Simulation summary

Mo/Si-terminated tetragonal MoSi₂(110) with adsorbed cyclo[CH(SiI)CHCHCHCH]
functional: rev-vdW-DF2
remark: some starts fell apart, so it may be short-lived
intra-adsorbate Si–C bond length: 1.93 Å
longest carbon-carbon bond length in the adsorbate: 1.55 Å